1. crystal of ZnTe grown at anion share 0 and a temperature of 700 °C, with arsenic doping of 10^17.5 per cm³: VASP (PBEsol) (remark: in holes, at the solubility limit) doping limit in cm⁻³ (log10) 20.19